Simulation summary

| formula | symmetry | case | functional | remark | result |
|---|---|---|---|---|---|
| TiMo2PtS8 | P3m1 | - | DFT-PBEsol | doubtful | density of states within about 0.4 eV of the Fermi level 0.330 states/eV per atom |
| monoclinic FeCo2Pt | Cm | -0.75% uniaxial deformation along [001] | DFT-PBE | - | density of states within about 0.4 eV of the Fermi level 1.099 states/eV per atom; spin polarisation near the Fermi level -56.57 %; largest spin moment on one atom 2.806 μB; energy relative to the unstrained cell 0.718 meV/atom; uniaxial stress, positive in tension -2.263 GPa |